Computed values

compound; symmetry; case; functional; remark; result
orthorhombic KLaSn2O6; Pmm2; -; r²SCAN; -; bulk modulus K 168 GPa
Ag2LiCl2Br; P3m1; +3% biaxial strain in the (0001) plane; GW (G₀W₀@PBE); -; calculated smallest direct gap 3.304 eV
wurtzite-derived zinc silicon nitride; -; uniaxially strained by +0.5% along [100]; MACE-MPA-0 (machine-learned potential); -; "energy relative to the unstrained structure 0.236 meV/atom; uniaxial stress (tension positive) 1.436 GPa"
cubic zirconium oxysulfide; -; -; PBEsol; "doubtful; without LO-TO splitting"; ω_max(Γ) 584 cm-1
monoclinic NbTiSi4; C2/m; lattice fixed to that of ZrTiSi4; LDA; -; "⟨d_NN⟩ 2.511 Å; average of the 10 shortest interatomic distances from the Nb site 2.715 Å"
CoPd; Cmmm; -; EAM (force field); -; average volume per atom 13 Å^3/atom
Zn8S7Te; P3m1; -1.2% uniaxial strain along [11-20]; MACE-MPA-0 (machine-learned potential); -; average volume per atom 21 Å^3/atom
shandite Ni3Sn2S2; -; ε_biax = +2% in the (11-20) plane; PBEsol; -; "electronic DOS in a window of about ±0.2 eV centered on the Fermi energy 0.536 states/eV per atom; energy relative to the unstrained structure 5.626 meV/atom; ⟨σ_∥⟩ (tension positive) 2.780 GPa"
Mo4S7Se; Pm; +1.5% uniaxial strain along [010]; PBE+D3(BJ); -; calculated smallest direct gap 1.360 eV
orthorhombic FeCo3; Pmm2; ε_biax = -0.5% in the (001) plane; PBEsol; -; net magnetic moment μ 1.7 μB/atom
hexagonal Ni4InGe; P-6m2; -; PET-OMat-S (machine-learned potential); -; "Hill shear modulus 32.14 GPa; Hill-averaged Young's modulus 90.28 GPa; elastic constant C11 232.6 GPa; elastic constant C12 179.2 GPa; elastic constant C13 79.34 GPa; elastic constant C33 281.1 GPa"
MgSnO2; P21/m; -1% uniaxial strain along [010]; MACE-MPA-0 (machine-learned potential); -; average volume per atom 16 Å^3/atom